Simulation summary

Q: What does DFT (HSE06) give for perovskite potassium nickel trifluoride (space group #221) (start: HSE06)?
A: The energy gap Eg of the HSE06 starting point for one-shot GW is 6.22 eV.